DFT results

| Compound | Space group | Case | Theory | Remark | IP [eV] |
|---|---|---|---|---|---|
| AcCN₂F(010) surface | P2₁/m, #11 | 10.3 Å thick layer | mBEEF | - | 4.87 |
| tetragonal scheelite BiVO₄(101) surface | - | 4.7 Å thick layer | PBEsol+U | - | 6.50 |
| ZnReF₆(11-20) surface | R-3, #148 | 12.9 Å thick layer | HISS | - | 8.11 |
| Ga₄NP₂As(11-20) surface | P3m1, #156 | 9.3 Å thick layer | r²SCAN+D3(BJ)+SOC | doubtful: the cells may differ in a second way, such as a distortion that only some of them made, so their differences needn't come from the stated change | 5.21 |
| CaH2F4 | Fddd | (010) surface, 7.5 Å film | HSE | - | 10.13 |
| CaHfO₃(11-20) surface | R-3, #148 | 5.5 Å thick layer | GGA-PBEsol | - | 5.98 |
| NaO₂Br(010) surface | P2₁/c, #14 | 5.7 Å thick layer | WC | - | 4.11 |
| Ga₃NP₂(100) surface | I-4m2, #119 | 7.3 Å thick layer | HSEsol | - | 5.51 |
| Ti₂VO₆(001) surface | Pnnm, #58 | 12.4 Å thick layer | HSE | - | 5.80 |
| In₂AlBSb₄(010) surface | Cm, #8 | 10.7 Å thick layer | r²SCAN | - | 4.76 |
| LaSbO₄(001) surface | C2/c, #15 | 10.2 Å thick layer | PBEsol+D3(BJ) | - | 5.66 |
| In₂ZrF₆(010) surface | C2/m, #12 | 7.7 Å thick layer | GGA-PBEsol | - | 6.47 |
| CaTiF₆ | - | (001) thin film, roughly 8 Å in thickness, outermost F sites occupied by Br | GGA-PBEsol | - | 7.56 |
| CsScMnBr₆(11-20) surface | P312, #149 | 6.8 Å thick layer | HISS | - | 8.08 |
| In₄PAs₃(010) surface | Pmn2₁, #31 | 17.1 Å thick layer | HISS | - | 5.51 |
| ErSeI | Pmmn, #59 | two-dimensional structure, number of layers: 2 | rVV10 | not the ground state | 6.23 |
| Cd2STe | Pmn21 | (100) surface, 8.7 Å film | BLYP+D3 | - | 5.29 |
| YCuS₂(11-20) surface | P3m1, #156 | 3.9 Å thick layer | r²SCAN | - | 4.95 |
| Al₃BN₂P₂(11-20) surface | P3m1, #156 | 6.6 Å thick layer | HSE12s | doubtful: this k-mesh is coarse for a metal | 5.66 |
| Sn2GeS2Se4 | - | sheet | GGA-PBEsol | - | 5.87 |
| CaMgSi₂P₄(100) surface | I-4, #82 | 12.6 Å thick layer | HSE | - | 5.77 |
| Rb₂ZrCl₄Br₂(101) surface | I4/m, #87 | 11.9 Å thick layer | LDA | - | 6.77 |
| KH2NiPO5 | Pmn21 | (100) surface, 8.3 Å film | GGA-PBEsol | - | 5.03 |
| In₄GaAs₂Sb₃(100) surface | I-4m2, #119 | 6.7 Å thick layer | AM05 | - | 4.38 |
| KAuCl₂(11-20) surface | P6₃/mmc, #194 | 5.0 Å thick layer | HSE | - | 7.04 |
| Ca2AlTaO6 | P21/c | (010) surface, 5.4 Å film | r²SCAN | - | 5.22 |
| LiAlSe₂(010) surface | Pna2₁, #33 | 16.5 Å thick layer | optB88-vdW | - | 6.21 |
| WTe₂ | P-6m2, #187 | two-dimensional structure, number of layers: 2 | HSE | - | 4.94 |
| UWO₄F₄ | - | two-dimensional structure | GGA-PBEsol | - | 7.93 |
| Pb₄SnSSe₄(100) surface | I4/m, #87 | 9.5 Å thick layer | LAK | - | 4.70 |
| In₄GaPSb₄(010) surface | Cm, #8 | 8.9 Å thick layer | HSE | - | 5.05 |
| SnPt₃S₈ | - | neutral tin on the platinum site (site 1 of 2) in a sheet, supercell of 36 atoms | TASK | - | 6.61 |